Simulation summary

Within HSE06 ΔSCF on r²SCAN+rVV10 geometries, an N atom (in C10H29N5Ta; bonded to 2 C and Ta; N-C 1.45 to 1.46 Å, N-Ta 2.06 Å; one of 2 alike) of reacted Ta(NMe2)5 (split into C8H23N4Ta (on N and Si), H (on N) and C2H6N (on Si)) on bare β-Si3N4(0001) (coverage 0.67 per nm²) (remark: its lab check passed, but had no case like this; the surface is metastable, as it has a lower form; other products may be lower) is found to have a binding energy Eb of the nitrogen 1s level with respect to the vacuum level of the surface without adsorbates (calibrated to one measured line) of 403.98 eV and a nitrogen 1s core-electron binding energy shift (ΔCEBE) from the same level in the substrate of 1.32 eV.
Within HSE06 ΔSCF on r²SCAN+rVV10 geometries, an N atom (bonded to H, C and Si; one of 2 alike) of intact adsorbed SiH2(NHtBu)2 on fluorinated monoclinic HfO2(-111), with 18.3 F per nm² (coverage 0.76 per nm²) (remark: its lab check passed, but had no case like this; the surface is metastable, as it has a lower form; a bond of the surface opens) is found to have a binding energy Eb of the nitrogen 1s level with respect to the vacuum level of the surface without adsorbates (calibrated to one measured line) of 403.70 eV.